Q: What does r²SCAN give for rhombohedral Ti5Ga2C3 in R-3m?
A: The B0 is 163 GPa.